AuSbSe in Pca2₁, #29; r²SCAN+rVV10; exfoliation energy per unit area: 25.8 meV Å⁻²; exfoliation energy E_exf: 161 meV atom⁻¹; depth of the monolayer valence band maximum below the vacuum level: 5.23 eV
intermetallic BaScPt in P4/nmm, #129; r²SCAN+rVV10; formation energy: -0.81 eV per atom
AgGaGeS4 in I-4, Ag on Ga's site; r²SCAN with HSE06 band edges (remark: further charges may be stable); (-/2-) CTL above the VBM: 1.61 eV; (-/2-) CTL below the CBM: 1.46 eV
magnesium mercury zinc sulfide (MgHgZn₂S₄) in I4̄2m, #121, La(Hg); HSE06; (+/0) CTL above the VBM: 2.65 eV; (+/0) CTL below the CBM: 0.03 eV
orthorhombic CuSrO₂ (0 0 1), CuSrO2 termination above CuSrO2; r²SCAN; Δz of surface Sr (positive away from the slab center): -0.09 Å; Δz of surface Cu (positive away from the slab center): -0.05 Å
lithium strontium scandium telluride (LiSrScTe₃) in P2₁/m, #11; r²SCAN+rVV10; ΔE_hull: 66 meV atom⁻¹; E_coh per atom: 4.09 eV per atom; ρ_calc: 4.96 g cm⁻³; formation energy E_f calculated with spin–orbit coupling (SOC): -1.535 eV per atom
lutetium nickel arsenide (LuNi₄As₂) in P4₂/mnm, #136, nickel vacancy diffusion, path: the easiest that leads in all three directions; r²SCAN on a learned potential's paths; 3D migration barrier: 1.10 eV
BAs, Li migration by the interstitial mechanism, zinc-blende, charge +1; RPA+ on HSE06's orbitals (remark: this method missed its lab check); ΔEm for three-dimensional migration: 1.38 eV
ferruccite (NaBF₄), (1 0 0)-oriented surface, F termination above NaBF₂, from the bulk band edges; r²SCAN; conduction band minimum below the vacuum level: 1.06 eV
2H-AlN, (Ge(Al)–Zn(Al)) defect complex; r²SCAN; metastable (-/2-) CTL above the VBM: 4.19 eV
delafossite CuGaO2 in R-3m, interstitial Ga, in the growth that favours it most; r²SCAN with HSE06 band edges (remark: further charges may be stable); formation energy ΔEf with the Fermi level at the center of the bandgap: 5.13 eV
bismuth oxide (BiO₂) in C2/c, #15; r²SCAN with HSE06 band edges; p-type doping limit above the VBM: 0.86 eV; n-type Fermi-level limit below the conduction band edge: -0.07 eV
silver phosphide (Ag₃P₁₁) in Cm, #8, Si(P), site 4b at 0.33 0.28 0.27, in the growth that favours it most; r²SCAN with HSE06 band edges; formation energy in the 0 charge state with the Fermi level at the valence band maximum: 1.17 eV; formation energy in the -1 charge state with the Fermi level at the valence band maximum: 1.21 eV
8H-ZnS in P6₃mc, #186, P(S), site 2b at 1/3 2/3 0.22; r²SCAN with HSE06 band edges; (0/-) CTL above the VBM: 1.09 eV; (0/-) CTL below the CBM: 2.30 eV; vs measured: ZnS (phase not stated): defect level above the valence band = 550 meV (for P, acceptor)
Sb₀.₅Bi₀.₅Te in P3̄m1, #164, random alloy; r²SCAN+rVV10; formation energy: -0.17 eV per atom
calcium lanthanum antimonide (CaLaSb₄) in Cmmm, #65, (0 0 1)-oriented surface, half a layer of Ca termination above 2 Sb; r²SCAN+rVV10; Δz of surface Ca (positive away from the slab center): -0.69 Å
LaV₀.₂₅Y₀.₇₅O₃ in P2₁/c, #14, random alloy; r²SCAN+U; mean nearest-neighbor V–O bond distance: 2.08 Å; mean nearest-neighbor Y–O bond distance: 2.25 Å
titanium tantalum nitride (Ti₇TaN₈) in Fm3̄m, #225, dilute O(N); r²SCAN; solution energy E_sol at solute saturation: 0.20 eV; volume change of the host lattice: 1.0 Å³ per solute atom
t-VLaO₄, Zr(La); r²SCAN with HSE06 band edges (remark: further charges may be stable); PL FWHM (300 K, hole capture, initial charge 0): 0.74 eV
scandium chromium boride (Sc₂CrB₆) in Pbam, #55, (0 1 0)-oriented surface, half a layer of B termination above half a layer of B and B; r²SCAN; local moment on the chromium atoms nearest the surface: 1.18 μB
BiInTeS2 in P21/m, Sn on Bi's site; r²SCAN+rVV10 with HSE06 band edges (remark: further charges may be stable); E_ZPL (electron capture, initial charge 0): 0.93 eV; Franck–Condon shift for electron capture at charge 0: 0.31 eV; mean phonon energy ħω for electron capture at q = 0: 21 meV; lower limit on the Huang–Rhys factor for electron capture by a center of charge 0: 14.6; classical activation energy for non-radiative electron capture by a centre of charge 0: 0.32 eV; PL band maximum ħω_max for radiative capture of a CBM electron in charge state 0: 0.62 eV
V₃GeC in Cmcm, #63, dilute Mo solute; r²SCAN (remark: it replaces V; with a chemical potential of -0.37 eV for the replaced atom); enthalpy of dissolution of the solute from its elemental form: 0.32 eV
strontium sulfide (SrS) in Pm3̄m, #221, (1 1 0)-oriented surface, SrS termination above SrS, from the bulk band edges; r²SCAN; conduction band minimum below the vacuum level: 1.90 eV
K3CaHP2O8 in C2/m, (11-1) surface, ending in half a plane of K over O, from the bulk band edges; HSE06; E_vac − E_VBM: 5.86 eV